DFT results

ωB97M-V//ωB97X-D3(BJ) predicts that the breakup of the free negative ion NbF2Cl2⁻ into NbFCl2 and F⁻ fragments (remark: not checked against measurements; a ground state's spin is unsure) has a dissociation energy at 0 K of 4.19 eV.

r2SCAN meta-GGA predicts that a Cr_i center in beta-Si3N4 (at the global minimum of its migration energy profile) (remark: the supercell may bias an open shell's anisotropy; not checked against measurements) has a lowest principal value of the elastic dipole (positive if it expands the crystal) (charge +2, Fermi level at the valence band top) of 0.3 eV, a middle principal value of the elastic dipole (positive if it expands the crystal) (charge +2, Fermi level at the valence band top) of 1.2 eV and a highest principal value of the elastic dipole (positive if it expands the crystal) (charge +2, Fermi level at the valence band top) of 9.8 eV.

HSE06 on r²SCAN geometries gives an O atom (bonded to 3 In and 1 Ga at 2.07 to 2.21 Å) in amorphous In-Ga-Zn-O (In:Ga:Zn = 2:1:1) (quenched sample no. 4, free of defects) (remark: such values missed their lab check; a learned potential made the glass) a quadrupole coupling C_Q of ¹⁷O of 2.99 MHz.

rev-vdW-DF2 gives AlH2I(ads) on Mo(110) (remark: this method missed its lab check on binding energies; a bond is so stretched that an adsorbate may be little more than its pieces) a harmonic free energy of adsorption at 10 Pa (200 °C) of -2.46 eV, a harmonic free energy of adsorption at 10 Pa (300 °C) of -2.21 eV and a harmonic free energy of adsorption at 10 Pa (400 °C) of -1.96 eV.

PBEsol ΔSCF on HSE06 geometries gives a Si atom (bonded to 2 O at 1.59 to 1.62 Å and 2 N at 1.77 Å; 1.6 Å into the amorphous SiO2 from the interface at the Si face (0001) of 4H-SiC) in a stack of nitrided SiO2/4H-SiC (polar faces) (remark: atoms' shifts narrowly missed their lab check; one small model of the interface; the frozen core made Si's shifts 12% too large in test molecules; includes this model's interface dipole) a core-level Si 2p binding-energy shift (relative to the mean line inside the 4H-SiC) of 1.64 eV, an initial-state part of the Si 2p shift (relative to the mean line inside the 4H-SiC) of 0.74 eV and a final-state (screening) part of the Si 2p shift (relative to the mean line inside the 4H-SiC) of 0.90 eV.

r2SCAN meta-GGA predicts that an O vacancy holding one H in amorphous InGaZnO4 of low density (5.24 g/cm³) (charge +1, with H bonded to Ga at 1.64 Å, Ga at 1.80 Å, and 2.67 Å from the nearest O) (remark: a learned potential made the glass; this method's wavenumbers just missed their lab check) has a highest harmonic wavenumber of H of 1627 cm-1 and a Bader charge of H of -0.45 e.

rev-vdW-DF2 predicts that AlH3(N(CH3)3) adsorbed on Al/Ni-terminated NiAl(110) precovered with 12.8 Al per nm² (in-plane cell area 0.94 nm²) has a shortest bond from adsorbate Al to surface Al of 2.75 Å, a shortest bond from adsorbate H to surface Al of 1.72 Å, a Al-N bond length within the adsorbate of 2.12 Å, a C-N bond length within the adsorbate of 1.49 Å and a longest Al-H bond length within the adsorbate of 1.79 Å.

DFT (PBEsol) predicts that Ni in Fm-3m (in shear on (111) along [11-2], other stresses relaxed) has a true shear stress (at 1.4% shear strain) of 1.13 GPa, a true shear stress (at 3.5% shear strain) of 2.65 GPa, a true shear stress (at 7% shear strain) of 4.54 GPa, a true shear stress (at 10.5% shear strain) of 5.68 GPa, a true shear stress (at 12.2% shear strain) of 5.99 GPa and a true shear stress (at 14% shear strain) of 6.12 GPa.

transition-state theory on r²SCAN+rVV10 predicts that the reaction [C2H3O2]* + MoCl5 → Cl* + [C2H3O2]MoCl4* at a full inhibitor layer of acetic acid (bound by AcOH + OH* → C2H3O2* + H2O; 3.9 per nm²) on a-Ta2O5 (4.7 OH/nm²) (cell footprint 1.27 nm², gas pressure set to 10 Pa) (remark: not checked against measurements; from a constrained structure, not a true saddle; in the adsorbed product the ligand only bridges to the surface; one patch of a glass that a learned potential made; other bonds change too; the product can fall back, so it assumes a further step that takes 1 s; the slab has a lower form; with estimated vibrations) has a log10 of the net rate per site in s⁻¹, ignoring competing reactions (250 °C) of 0.6, a log10 of the net rate per site in s⁻¹, ignoring competing reactions (400 °C) of -2.2 and a log10 of the net rate per site in s⁻¹, ignoring competing reactions (550 °C) of -4.2.

DD-r²SCAN gives a N_O-H_i pair in monoclinic HfO2 in P2_1/c (oxygen site having 3 hafnium neighbours, mean distance 2.08 Å, excess of spin-up over spin-down worth 0 μB at charge +2 and 1 μB at charge +1) (remark: one charge is never the lowest (negative U)) a mass-weighted displacement ΔQ between the charge states (+2/+1) of 4.68 amu^½ Å and a largest displacement of an atom between the charge states (+2/+1) of 0.60 Å.

r2SCAN meta-GGA predicts that a C_Al-O_i pair in alpha-Al2O3 in R-3c (charge +2, C1 symmetry, local vibrational mode: the 5th highest of 5) (remark: its lab check passed, but had no case like this; may lie within the host's longitudinal optical band) has an isotope shift of the harmonic wavenumber (¹⁸O in place of ¹⁶O at the defect's O) of -8.4 cm-1.

one-shot HSE06 on r²SCAN+rVV10 orbitals and geometries gives a free-standing α-PbO2-type (Pbcn) TiO2(110) slab with 6 cation layers (indexed with a = 4.5 Å, b = 5.5 Å, c = 4.9 Å, no adsorbates) (remark: not checked against measurements; one-shot gaps come out too wide in this compound; the k-mesh can miss a band edge) an electron affinity (from the bulk band edge, mean of both faces) of 3.58 eV.

scalar-relativistic PBE0 predicts that the Ge + Ba system (two neutral atoms in free space) (most stable electronic state found, E = 0 for the dissociated atoms) (remark: not checked against measurements) has an interaction energy (0.7 Å apart) of 846.4 eV, an interaction energy (0.8 Å apart) of 511.4 eV, an interaction energy (0.9 Å apart) of 316.2 eV, an interaction energy (1 Å apart) of 203.7 eV, an interaction energy (1.1 Å apart) of 135.8 eV and an interaction energy (1.2 Å apart) of 92.11 eV.

r²SCAN-D4/SMD//B3LYP-D4 predicts that the aqueous oxidation of the Si-B bond of SiH2(OH)-BH3⁻ (a cluster model of boron-doped silicon) by HO2⁻ (concerted oxidation with 3 additional explicit waters, etchant concentration 1 mol L⁻¹) (remark: this method missed its lab check; continuum solvation is poor at so high a charge) has a Gibbs energy of the reactant complex relative to the separated reactants (25 °C) of 11.3 kJ/mol, a Gibbs energy of the transition state relative to the separated reactants (Si-O forms, B-O forms, Si-B breaks, O-O breaks and H transfer, 25 °C) of 45.7 kJ/mol and a Gibbs energy of the product complex relative to the separated reactants (25 °C) of -466.9 kJ/mol.

r²SCAN with semicore states gives an O atom (bonded to 1 In, 2 Ga and 1 Zn at 1.94 to 2.28 Å) in amorphous In-Ga-Zn oxide (In:Ga:Zn = 1:3:2) (defect-free, quenched sample 4) (remark: such values missed their lab check; a learned potential made the glass) a quadrupole coupling C_Q of ¹⁷O of -2.24 MHz.

harmonic transition-state theory on rev-vdW-DF2 predicts that the elementary step Al(C2H5)2Cl* → Al(C2H5)Cl* + C2H5* on RhAl(110) with mixed Al/Rh termination (remark: this method missed its lab check on barriers) has a log10 of the forward rate constant in s⁻¹ (200 °C) of 9.9, a log10 of the forward rate constant in s⁻¹ (300 °C) of 10.5, a log10 of the forward rate constant in s⁻¹ (400 °C) of 10.9, a log10 of the backward rate constant in s⁻¹ (300 °C, per site at unit coverages) of 8.0 and a log10 of the reaction probability per collision from the gas (300 °C) of 0.0.

optB88-vdW//rev-vdW-DF2 predicts that the reaction Ti(N(CH3)2)* → Ti(CH3NCH2)* + H* on Si/Ti-terminated Ti5Si3(0001) (remark: this method puts whole depositions too far uphill; the program warned about an electronic state) has a reaction energy (each species adsorbed separately) of -1.55 eV.

r²SCAN+rVV10 predicts that the reaction Sr-O + H2O → Sr-OH + H-O of one molecule with one Sr-O bond in glassy SrTiO3 (one representative site: d(Sr–O) = 2.59 Å, attacked Sr neighbors 7 O, leaving O neighbors 1 Ti + 3 Sr, ∠Sr–O–X = 106°, 110°, 118° from this bond) (remark: a learned potential made the glass; the attacked bond doesn't fully break) has a calculated gap of the cell at Γ (at the transition state) of 3.35 eV and a calculated gap of the cell at Γ (in the product) of 3.21 eV.

LAK + Boltzmann transport with a constant relaxation time predicts that RhScGe in P-62m (crystal structure from r2SCAN) (remark: the same calculation in r2SCAN missed its lab check on Hall coefficients for a constant mean free path; the mean Hall coefficient's sign depends on the scattering that is assumed; so anisotropic that a polycrystal's value can lie far from the mean) has an ordinary weak-field Hall coefficient at 295 K (negative if electron-like) (field along a) of 4.37 ×10⁻¹⁰ m³/C, an ordinary weak-field Hall coefficient at 295 K (negative if electron-like) (field along c) of 8.28 ×10⁻¹⁰ m³/C and an ordinary weak-field Hall coefficient at 295 K (negative if electron-like) (averaged over directions) of 5.67 ×10⁻¹⁰ m³/C.

r²SCAN-D4/SMD//B3LYP-D4 gives the aqueous cleavage of the Ge-Ge bond of GeH3-GeH3 (a cluster model of germanium) by OH⁻ (direct mechanism with no adduct intermediate, 3 additional explicit waters, etchant concentration 1 mol/L) (remark: this method missed its lab check; ωB97M-V's barriers for Ge and SiGe are far above those from measured etch rates) a Gibbs energy barrier at 25 °C (largest rise from the reactants or any minimum reached first) of 92.7 kJ/mol and a log10 of the Eyring rate per bond in s⁻¹ (25 °C, 1 mol/L of etchant) of -3.4.

r²SCAN+rVV10//rev-vdW-DF2 predicts that the reaction between adsorbed Al(N(CH3)2)2 and adsorbed RuCl2(CO)3 yielding Al(N(CH3)2)2Cl and RuCl(CO)3 adsorbates on aluminum-terminated RuAl(100) (remark: this method puts whole depositions too far uphill) has a reaction energy (each species adsorbed separately) of -1.47 eV.

optB88-vdW//r²SCAN+rVV10 predicts that MoCl5 adsorbed on methylated amorphous SiO2 with 2.8 Si-CH3/nm² and 1.4 OH/nm² (model of SiOCH) (A = 1.45 nm² per cell) (remark: not checked against measurements; one patch of a glass that a learned potential made; the slab may have a lower form) has a molecular adsorption energy (negative if bound) of -0.86 eV.

r²SCAN with HSE06 band edges gives a B_O center in ferroelectric NbLiO3 (using elemental reference phases for the atomic chemical potentials) (remark: an unsure finite-size correction; not checked against measurements) a formation energy with Fermi level in mid gap of -0.62 eV and a most stable charge with Fermi level in mid gap of 5 e.

ωB97M-V/SMD//B3LYP-D4 predicts that Ge-Si bond breaking by F⁻(aq) in SiGe modeled as a Ge(SiH3)(OH)2-SiH3 cluster (direct mechanism with no adduct intermediate, 6 additional explicit waters, etchant concentration 1 mol/L) (remark: this method missed its lab check) has a Gibbs energy of the reactant complex relative to the separated reactants (25 °C) of 3.2 kJ/mol, a Gibbs energy of the first transition state relative to the separated reactants (Ge-F forms and Ge-Si breaks, 25 °C) of 119.8 kJ/mol, a Gibbs energy of the intermediate relative to the separated reactants (with the bond broken and a new group on the center, 25 °C) of 107.1 kJ/mol, a Gibbs energy of the second transition state relative to the separated reactants (H transfer, 25 °C) of 109.9 kJ/mol and a Gibbs energy of the product complex relative to the separated reactants (25 °C) of 12.5 kJ/mol.